Computed values

Q: What does r2SCAN give for P at the Σ5 symmetric tilt grain boundary on the (310) plane with [001] tilt axis in fcc Cu (preferred segregation site, areal solute density 1/0.81 nm⁻²)?
A: The solute-to-nearest-Cu distance for the P solute is 2.24 Å, the net Bader charge of the P solute is -0.57 e and the volume of the Voronoi polyhedron around the P solute is 11.6 Å³.

Task: estimate the r2SCAN result for P at the Cu(111)/TaN(0001) coincidence interface with Ta-terminated WC-type TaN (solute at its lowest-energy site, one per 0.66 nm², with TaN strained -0.6% and -0.6% to fit a 4:3 surface-cell match at 30° rotation) (remark: an idealized interface, with no sites tried inside the TaN).
Answer: solute-to-nearest-Cu distance for the P solute 2.29 Å, solute-to-nearest-Ta distance for the P solute 2.68 Å, net Bader charge of the P solute -0.90 e and volume of the Voronoi polyhedron around the P solute 12.1 Å³